First-principles data

We ran r2SCAN on IrSc$_{3}$ (space group Immm) and found that its states at Fermi level with spin-orbit coupling is 0.84 per eV per atom and its cohesive energy with spin-orbit coupling is 5.20 eV/atom. We ran r2SCAN on BaAu2Ga3 (space group C2/m) and found that its states at Fermi level with spin-orbit coupling is 0.42 per eV per atom. When mu-Fe$_{7}$Ta$_{6}$ is calculated with r2SCAN, the states at Fermi level with spin-orbit coupling is 0.78 per eV per atom and the cohesive energy with spin-orbit coupling is 6.05 eV/atom. We ran r2SCAN on TaCoRhZn (space group F-43m) and found that its states at Fermi level with spin-orbit coupling is 0.33 per eV per atom and its cohesive energy with spin-orbit coupling is 5.13 eV/atom. We ran r2SCAN on BiSr$_{2}$O$_{4}$ (space group Pbam) and found that its states at Fermi level with spin-orbit coupling is 0.29 per eV per atom. We ran r2SCAN on Sn$_{6}$MgSr$_{3}$ (space group R-3c) and found that its states at Fermi level with spin-orbit coupling is 0.43 per eV per atom. When Li3PuBr8 (space group C2/m) is calculated with r2SCAN+rVV10, the states at Fermi level with spin-orbit coupling is 0.54 per eV per atom. We ran r2SCAN on Y5AuZn2 (space group I4/mcm) and found that its states at Fermi level with spin-orbit coupling is 0.99 per eV per atom. When RhCu5Au6 (space group Immm) is calculated with r2SCAN, the states at Fermi level with spin-orbit coupling is 0.40 per eV per atom. When Th$_{2}$Ge (space group I4/mcm) is calculated with r2SCAN, the states at Fermi level with spin-orbit coupling is 0.62 per eV per atom. We ran r2SCAN+rVV10 on LaSbTe (space group Pnma) and found that its states at Fermi level with spin-orbit coupling is 0.05 per eV per atom. We ran r2SCAN on CoFeTaSc (space group P4mm) and found that its states at Fermi level with spin-orbit coupling is 0.53 per eV per atom and its cohesive energy with spin-orbit coupling is 5.35 eV/atom. We ran r2SCAN on InRu$_{4}$Sb$_{12}$ (space group Im-3) and found that its states at Fermi level with spin-orbit coupling is 0.74 per eV per atom. We ran r2SCAN on UPaAs$_{4}$ (space group P4mm) and found that its states at Fermi level with spin-orbit coupling is 0.55 per eV per atom. When Pd$_{2}$BiTe$_{3}$ (space group P-3m1) is calculated with r2SCAN+rVV10, the states at Fermi level with spin-orbit coupling is 0.46 per eV per atom. When Au$_{5}$Pd$_{2}$Ca (space group Pbam) is calculated with r2SCAN, the states at Fermi level with spin-orbit coupling is 0.26 per eV per atom.